formula	symmetry	method	remark	alloy formation enthalpy from the Immm parent compounds Pd3Ag4 and Pd3Hg4 [meV/atom]
monoclinic Pd6Ag7Hg	C2, no. 5	r²SCAN	doubtful: the cell and its end members may not have kept one structure	-6.157